wz-AlN with a cation-site Y concentration of 33.3%, uniform switching path through layered-hexagonal, (0001) film, ε_biax = -2%, one quasirandom Al32Y16N48 cell by GGA-PBEsol => half the switched polarization along c 116.5 μC/cm²